Within DFT-PBEsol, monoclinic BaSi4O9 (C2) is found to have a Debye characteristic temperature from elastic data of 548.8 K.
rhombohedral SbTlF6 (R-3) was studied in DFT-HSE06, where its Debye characteristic temperature from elastic data equals 102.4 K.